DFT results

1. ScLi₄F₇ in #216: r2SCAN shifted to the HSE06 gap RI (long-wavelength limit) 1.36, high-frequency dielectric constant ε∞ 1.84, n at 589 nm 1.36, V-number 94, optical absorption edge at 1 μm⁻¹ (direct transitions only) 9.65 eV, calculated absorption threshold measured from the band-gap energy 0.02 eV
2. ZnGeO3 in Amm2: r2SCAN shifted to the HSE06 gap RI (long-wavelength limit) 1.71, high-frequency dielectric constant ε∞ 2.91, n at 589 nm 1.73, birefringence in the long-wavelength limit 0.074, birefringence (λ = 589 nm) 0.079, V-number 38
3. PtHgCuO₄ in #74: r2SCAN shifted to the HSE06 gap RI (long-wavelength limit) 2.61, high-frequency dielectric constant ε∞ 6.79, n at 589 nm 2.93, birefringence in the long-wavelength limit 0.161, birefringence (λ = 589 nm) 0.189, optical absorption edge at 1 μm⁻¹ (direct transitions only) 2.40 eV
4. NbLiO₂F₂ in #14: r2SCAN shifted to the HSE06 gap RI (long-wavelength limit) 1.90, high-frequency dielectric constant ε∞ 3.59, n at 589 nm 1.94, birefringence in the long-wavelength limit 0.192, birefringence (λ = 589 nm) 0.214, V-number 30
5. Ga₂RaAs₂O₇ in #155: r2SCAN shifted to the HSE06 gap RI (long-wavelength limit) 1.74, high-frequency dielectric constant ε∞ 3.02, n at 589 nm 1.77, birefringence in the long-wavelength limit 0.051, birefringence (λ = 589 nm) 0.057, V-number 37
6. SrCd₂Br₆·8H₂O in #18: r2SCAN+rVV10 shifted to the HSE06 gap RI (long-wavelength limit) 1.77, high-frequency dielectric constant ε∞ 3.13, n at 589 nm 1.80, birefringence in the long-wavelength limit 0.005, birefringence (λ = 589 nm) 0.005, V-number 32
7. lead oxalate in #2: r2SCAN+rVV10 shifted to the HSE06 gap RI (long-wavelength limit) 1.89, high-frequency dielectric constant ε∞ 3.58, n at 589 nm 1.93, birefringence in the long-wavelength limit 0.197, birefringence (λ = 589 nm) 0.212, V-number 31
8. ammonium bromide in #215: r2SCAN+rVV10 shifted to the HSE06 gap RI (long-wavelength limit) 1.74, high-frequency dielectric constant ε∞ 3.01, n at 589 nm 1.76, V-number 40, optical absorption edge at 1 μm⁻¹ (direct transitions only) 5.59 eV, calculated absorption threshold measured from the band-gap energy 0.09 eV [expt.: NH4Br (solid, Pm-3m): refractive index = 1.712 (at 589 nm, cubic), electronic permittivity = 2.9]
9. NaCa2PuBr8 in P2/m: r2SCAN+rVV10 shifted to the HSE06 gap RI (long-wavelength limit) 1.73, high-frequency dielectric constant ε∞ 2.98, n at 589 nm 1.75, birefringence in the long-wavelength limit 0.027, birefringence (λ = 589 nm) 0.029, V-number 43
10. cesium monofluorophosphate in #62: r2SCAN shifted to the HSE06 gap RI (long-wavelength limit) 1.56, high-frequency dielectric constant ε∞ 2.44, n at 589 nm 1.58, birefringence in the long-wavelength limit 0.021, birefringence (λ = 589 nm) 0.022, V-number 72
11. potassium hypochromate in #42: r2SCAN+U shifted to the HSE06 gap RI (long-wavelength limit) 1.72, high-frequency dielectric constant ε∞ 2.97, n at 589 nm 1.76, birefringence in the long-wavelength limit 0.036, birefringence (λ = 589 nm) 0.040, optical absorption edge at 1 μm⁻¹ (direct transitions only) 4.10 eV
12. ordered CuI₀.₅Br₀.₅ in #122: r2SCAN+rVV10 shifted to the HSE06 gap RI (long-wavelength limit) 2.22, high-frequency dielectric constant ε∞ 4.94, n at 589 nm 2.34, birefringence in the long-wavelength limit 0.007, birefringence (λ = 589 nm) 0.008, optical absorption edge at 1 μm⁻¹ (direct transitions only) 2.49 eV
13. MnRbSeCl₆ in #1: r2SCAN+U+rVV10 shifted to the HSE06 gap RI (long-wavelength limit) 2.03, high-frequency dielectric constant ε∞ 4.10, n at 589 nm 1.92, birefringence in the long-wavelength limit 0.354, birefringence (λ = 589 nm) 0.656, optical absorption edge at 1 μm⁻¹ (direct transitions only) 1.38 eV
14. TcCeBaN₄ in #11: r2SCAN shifted to the HSE06 gap RI (long-wavelength limit) 2.47, high-frequency dielectric constant ε∞ 6.12, n at 589 nm 2.74, birefringence in the long-wavelength limit 0.163, birefringence (λ = 589 nm) 0.585, optical absorption edge at 1 μm⁻¹ (direct transitions only) 1.94 eV
15. Mn3(P2O7)2 in P-1: r2SCAN+U shifted to the HSE06 gap RI (long-wavelength limit) 2.47, high-frequency dielectric constant ε∞ 6.08, n at 589 nm 1.76, birefringence in the long-wavelength limit 1.727, birefringence (λ = 589 nm) 0.622, optical absorption edge at 1 μm⁻¹ (direct transitions only) 0.66 eV
16. orthorhombic calcium hafnate in #62: r2SCAN shifted to the HSE06 gap RI (long-wavelength limit) 1.96, high-frequency dielectric constant ε∞ 3.82, n at 589 nm 1.99, birefringence in the long-wavelength limit 0.015, birefringence (λ = 589 nm) 0.016, V-number 45
17. tetragonal bismuth oxychloride in #129: r2SCAN+rVV10 shifted to the HSE06 gap RI (long-wavelength limit) 2.33, high-frequency dielectric constant ε∞ 5.45, n at 589 nm 2.42, birefringence in the long-wavelength limit 0.164, birefringence (λ = 589 nm) 0.182, V-number 23 [expt.: refractive index = 2.15 (tetragonal, E0_1 type, at 589 nm), size of the birefringence = 0.03 (bismoclite, at 589 nm)]
18. HgCs₄P₂S₈ in #2: r2SCAN+rVV10 shifted to the HSE06 gap RI (long-wavelength limit) 2.04, high-frequency dielectric constant ε∞ 4.18, n at 589 nm 2.12, birefringence in the long-wavelength limit 0.170, birefringence (λ = 589 nm) 0.207, V-number 18
19. gamma-antimony trioxide: r2SCAN shifted to the HSE06 gap RI (long-wavelength limit) 2.14, high-frequency dielectric constant ε∞ 4.58, n at 589 nm 2.23, birefringence in the long-wavelength limit 0.029, birefringence (λ = 589 nm) 0.038, V-number 18 [expt.: Sb2O3 (valentinite): refractive index = 2.35 (at 589 nm, orthorhombic); Sb2O3 (valentinite, Pccn): size of the birefringence = 0.17 (single crystal)]
20. Hf₂K₅F₁₃ in #12: r2SCAN shifted to the HSE06 gap RI (long-wavelength limit) 1.43, high-frequency dielectric constant ε∞ 2.04, n at 589 nm 1.44, birefringence in the long-wavelength limit 0.011, birefringence (λ = 589 nm) 0.011, V-number 98
21. Ho₂Na₃SbSe₆ in #12: r2SCAN+rVV10 shifted to the HSE06 gap RI (long-wavelength limit) 2.66, high-frequency dielectric constant ε∞ 7.08, n at 589 nm 2.94, birefringence in the long-wavelength limit 0.213, birefringence (λ = 589 nm) 0.317, V-number 6.6
22. LuRbP₂S₆ in #2: r2SCAN shifted to the HSE06 gap RI (long-wavelength limit) 2.22, high-frequency dielectric constant ε∞ 4.95, n at 589 nm 2.32, birefringence in the long-wavelength limit 0.216, birefringence (λ = 589 nm) 0.244, V-number 18
23. La₄N₂Te₂Se in #12: r2SCAN+rVV10 shifted to the HSE06 gap RI (long-wavelength limit) 2.75, high-frequency dielectric constant ε∞ 7.57, n at 589 nm 2.88, birefringence in the long-wavelength limit 0.082, birefringence (λ = 589 nm) 0.564, optical absorption edge at 1 μm⁻¹ (direct transitions only) 1.62 eV
24. Mg₃Ca₂H₁₀ in #12: r2SCAN shifted to the HSE06 gap RI (long-wavelength limit) 1.99, high-frequency dielectric constant ε∞ 3.94, n at 589 nm 2.06, birefringence in the long-wavelength limit 0.020, birefringence (λ = 589 nm) 0.024, V-number 18
25. RbSrCdCl5 in C2/c: r2SCAN+rVV10 shifted to the HSE06 gap RI (long-wavelength limit) 1.62, high-frequency dielectric constant ε∞ 2.61, n at 589 nm 1.64, birefringence in the long-wavelength limit 0.022, birefringence (λ = 589 nm) 0.023, V-number 42
26. Bi₂Au₃K₂Cs in #166: r2SCAN shifted to the HSE06 gap+SOC RI (long-wavelength limit) 3.37, high-frequency dielectric constant ε∞ 11.4, n at 589 nm 4.17, birefringence in the long-wavelength limit 0.017, birefringence (λ = 589 nm) 0.274, optical absorption edge at 1 μm⁻¹ (direct transitions only) 1.07 eV
27. VAg₂F₇ in #15: r2SCAN shifted to the HSE06 gap RI (long-wavelength limit) 2.21, high-frequency dielectric constant ε∞ 4.86, n at 589 nm 2.39, birefringence in the long-wavelength limit 0.092, birefringence (λ = 589 nm) 0.607, optical absorption edge at 1 μm⁻¹ (direct transitions only) 1.30 eV
28. Cs4HClF2 in P2/m: r2SCAN+rVV10 shifted to the HSE06 gap RI (long-wavelength limit) 1.60, high-frequency dielectric constant ε∞ 2.55, n at 589 nm 1.62, birefringence in the long-wavelength limit 0.011, birefringence (λ = 589 nm) 0.012, V-number 36
29. LiNiBO3 in P-1: r2SCAN+U shifted to the HSE06 gap RI (long-wavelength limit) 1.74, high-frequency dielectric constant ε∞ 3.03, n at 589 nm 1.77, birefringence in the long-wavelength limit 0.080, birefringence (λ = 589 nm) 0.088, V-number 44
30. VCrMg₁₄O₁₆ in #47: r2SCAN+U shifted to the HSE06 gap RI (long-wavelength limit) 1.74, high-frequency dielectric constant ε∞ 3.04, n at 589 nm 1.77, birefringence in the long-wavelength limit 0.029, birefringence (λ = 589 nm) 0.038, optical absorption edge at 1 μm⁻¹ (direct transitions only) 2.81 eV
31. cubic double perovskite FeCoLa₂O₆: r2SCAN+U shifted to the HSE06 gap RI (long-wavelength limit) 2.37, high-frequency dielectric constant ε∞ 5.60, n at 589 nm 2.47, V-number 17, optical absorption edge at 1 μm⁻¹ (direct transitions only) 3.99 eV, calculated absorption threshold measured from the band-gap energy 0.17 eV
32. Sr₂K₂CsCl₇ in #12: r2SCAN+rVV10 shifted to the HSE06 gap RI (long-wavelength limit) 1.57, high-frequency dielectric constant ε∞ 2.46, n at 589 nm 1.58, birefringence in the long-wavelength limit 0.013, birefringence (λ = 589 nm) 0.014, V-number 46